Computed values

We ran AM05 on rubidium tetrafluorozincate in I4/mmm, #139 (on the lattice of Rb2CdF4) (remark: without LO-TO splitting) and found that its highest zone-center phonon frequency is 391 cm⁻¹.